1. θ-CuAl2 (101)[010] STGB containing Zn substituted for Cu, GB solute coverage = 1.08 atoms nm⁻²: r2SCAN (remark: a lower structure of the clean boundary exists; the solute's site lies off the boundary plane) nearest-neighbour Zn–Cu spacing (minimum) 2.48 Å, nearest-neighbour Zn–Al spacing (minimum) 2.53 Å, extra boundary-normal displacement of the grains compared with the clean boundary (positive = expansion) 0.02 Å